Compound & Space group & System & Functional & Remark & Nuclear quadrupole coupling constant of ¹⁷O [MHz] \\
\hline
monoclinic HfO2 & P21/c & S on O's site next to Ti on Hf's site, charge -2, spin 1, on the O site with 3 Hf at a mean 2.08 Å, about C1 symmetry, nucleus: O with 3 Hf at 2.10 to 2.15 Å and 1 Ti at 2.22 Å, 2.22 Å from the atom with the most spin & r2SCAN on HSE06 geometries & the sign means little, as η is near 1 & 0.62 \\